CaCd2Sb2 (No. 164) was studied in G₀W₀@r²SCAN (with r²SCAN's spin-orbit coupling added), where its theoretical lowest direct energy gap at the G0W0 level including spin–orbit interaction equals 0.72 eV and its theoretical G0W0+SOC direct–fundamental gap difference equals 0.08 eV.